First-principles data

We ran r2SCAN on MgGeTeO₆ [No. 163] and found that its mean phonon frequency (Mg) is 262 cm-1, its mean phonon frequency (Ge) is 287 cm-1, its mean phonon frequency (Te) is 265 cm-1 and its mean phonon frequency (O) is 505 cm-1.

When Th₂Pd₂In [No. 127] is calculated with r2SCAN, the mean phonon frequency (Th) is 82 cm-1, the mean phonon frequency (Pd) is 100 cm-1 and the mean phonon frequency (In) is 93 cm-1.

We ran r2SCAN on CaGe(PO₄)₂ [No. 15] and found that its mean phonon frequency (Ca) is 183 cm-1, its mean phonon frequency (Ge) is 286 cm-1, its mean phonon frequency (P) is 655 cm-1 and its mean phonon frequency (O) is 537 cm-1.

We ran r2SCAN+U on Na2TiCl4 [Pbam] and found that its mean phonon frequency (Na) is 140 cm-1, its mean phonon frequency (Ti) is 189 cm-1 and its mean phonon frequency (Cl) is 158 cm-1.

When BaGaSnH [No. 156] is calculated with r2SCAN, the mean phonon frequency (Ba) is 83 cm-1, the mean phonon frequency (Ga) is 148 cm-1, the mean phonon frequency (Sn) is 111 cm-1 and the mean phonon frequency (H) is 929 cm-1.

We ran r2SCAN on Ba2RuOF6 [Cc] and found that its mean phonon frequency is 252 cm-1, its Debye temperature of the mean phonon frequency is 483 K, its widest phonon gap is 227 cm-1, its zero point energy is 46.8 meV/atom and its isochoric specific heat at 298 K is 0.425 J/(g K).

When La₃Pd₄Ge₄ [No. 71] is calculated with r2SCAN, the mean phonon frequency (La) is 92 cm-1, the mean phonon frequency (Pd) is 108 cm-1 and the mean phonon frequency (Ge) is 154 cm-1.

When InIrSe3 [C2/m] is calculated with r2SCAN, the mean phonon frequency (In) is 117 cm-1, the mean phonon frequency (Ir) is 143 cm-1 and the mean phonon frequency (Se) is 172 cm-1.

When Ba2Ru7O18 [P-1] is calculated with r2SCAN, the mean phonon frequency is 366 cm-1, the Debye temperature of the mean phonon frequency is 703 K, the widest phonon gap is 44 cm-1, the zero point energy is 68.1 meV/atom and the isochoric specific heat at 298 K is 0.401 J/(g K).

We ran r2SCAN on Cu₃VTe₂S₂ [No. 35] and found that its mean phonon frequency (Cu) is 141 cm-1, its mean phonon frequency (V) is 291 cm-1, its mean phonon frequency (Te) is 122 cm-1 and its mean phonon frequency (S) is 278 cm-1.

When BiMgO₃ [No. 146] is calculated with r2SCAN, the mean phonon frequency (Bi) is 130 cm-1, the mean phonon frequency (Mg) is 290 cm-1 and the mean phonon frequency (O) is 386 cm-1.

We ran r2SCAN on Sr₂LaPtO₆ [No. 14] and found that its mean phonon frequency is 277 cm-1, its Debye temperature of the mean phonon frequency is 532 K, its widest phonon gap is 85 cm-1, its zero point energy is 51.6 meV/atom and its isochoric specific heat at 298 K is 0.345 J/(g K).

When In₂GaF₅ [No. 15] is calculated with r2SCAN+rVV10, the mean phonon frequency (In) is 71 cm-1, the mean phonon frequency (Ga) is 252 cm-1 and the mean phonon frequency (F) is 273 cm-1.

We ran r2SCAN+rVV10 on Cs₂CoS₂ [No. 72] and found that its mean phonon frequency (Cs) is 61 cm-1, its mean phonon frequency (Co) is 165 cm-1 and its mean phonon frequency (S) is 200 cm-1.

When y-Y₂Si₂O₇ is calculated with r2SCAN, the mean phonon frequency (Y) is 185 cm-1, the mean phonon frequency (Si) is 595 cm-1 and the mean phonon frequency (O) is 488 cm-1.

When Cu₂FeInS₄ [No. 121] is calculated with r2SCAN, the mean phonon frequency (Cu) is 120 cm-1, the mean phonon frequency (Fe) is 193 cm-1, the mean phonon frequency (In) is 120 cm-1 and the mean phonon frequency (S) is 265 cm-1.

We ran r2SCAN on CaN2 [I4/mmm] and found that its mean phonon frequency is 369 cm-1, its Debye temperature of the mean phonon frequency is 708 K, its widest phonon gap is 972 cm-1, its zero point energy is 68.6 meV/atom and its isochoric specific heat at 298 K is 0.876 J/(g K).

When D03 Fe₃Co [No. 225] is calculated with r2SCAN, the mean phonon frequency (Fe) is 235 cm-1 and the mean phonon frequency (Co) is 227 cm-1.

When Al2CrS4 [P-1] is calculated with r2SCAN, the mean phonon frequency (Al) is 280 cm-1, the mean phonon frequency (Cr) is 157 cm-1 and the mean phonon frequency (S) is 263 cm-1.

When CuHg₂GaSe₄ [No. 121] is calculated with r2SCAN+rVV10, the mean phonon frequency is 128 cm-1, the Debye temperature of the mean phonon frequency is 245 K, the widest phonon gap is 14 cm-1, the zero point energy is 23.8 meV/atom and the isochoric specific heat at 298 K is 0.225 J/(g K).

We ran r2SCAN+rVV10 on MgGeO₃ [No. 11] and found that its mean phonon frequency (Mg) is 341 cm-1, its mean phonon frequency (Ge) is 300 cm-1 and its mean phonon frequency (O) is 488 cm-1.

We ran r2SCAN+rVV10 on Ba₃Al₂P₄ [No. 15] and found that its mean phonon frequency (Ba) is 82 cm-1, its mean phonon frequency (Al) is 286 cm-1 and its mean phonon frequency (P) is 237 cm-1.

When Mg₆FeO₈ [No. 225] is calculated with r2SCAN+U, the mean phonon frequency (Mg) is 345 cm-1, the mean phonon frequency (Fe) is 368 cm-1 and the mean phonon frequency (O) is 463 cm-1.

When Ba2TiSnO6 [Fm-3m] is calculated with r2SCAN, the mean phonon frequency (Ba) is 116 cm-1, the mean phonon frequency (Ti) is 295 cm-1, the mean phonon frequency (Sn) is 215 cm-1 and the mean phonon frequency (O) is 384 cm-1.

When EuBi₂O₄I [No. 123] is calculated with r2SCAN, the mean phonon frequency (Eu) is 135 cm-1, the mean phonon frequency (Bi) is 108 cm-1, the mean phonon frequency (O) is 370 cm-1 and the mean phonon frequency (I) is 71 cm-1.

When BiZrTaO₆ [No. 163] is calculated with r2SCAN, the mean phonon frequency (Bi) is 79 cm-1, the mean phonon frequency (Zr) is 219 cm-1, the mean phonon frequency (Ta) is 167 cm-1 and the mean phonon frequency (O) is 415 cm-1.

We ran r2SCAN on Sr₆Sc₂Al₄O₁₅ [No. 5] and found that its mean phonon frequency (Sr) is 133 cm-1, its mean phonon frequency (Sc) is 294 cm-1, its mean phonon frequency (Al) is 496 cm-1 and its mean phonon frequency (O) is 411 cm-1.

We ran r2SCAN+rVV10 on MnHfSe₄ [No. 10] and found that its mean phonon frequency (Mn) is 201 cm-1, its mean phonon frequency (Hf) is 99 cm-1 and its mean phonon frequency (Se) is 147 cm-1.

When CuInGeSe4 [I-4] is calculated with r2SCAN+rVV10, the mean phonon frequency (Cu) is 122 cm-1, the mean phonon frequency (In) is 124 cm-1, the mean phonon frequency (Ge) is 197 cm-1 and the mean phonon frequency (Se) is 150 cm-1.

We ran r2SCAN+rVV10 on InSe3 [P1] and found that its mean phonon frequency (In) is 120 cm-1 and its mean phonon frequency (Se) is 135 cm-1.

When Cu2F5 [C2/c] is calculated with r2SCAN, the mean phonon frequency (Cu) is 244 cm-1 and the mean phonon frequency (F) is 298 cm-1.

We ran r2SCAN on beta-MoNi₄ and found that its mean phonon frequency (Mo) is 186 cm-1 and its mean phonon frequency (Ni) is 205 cm-1.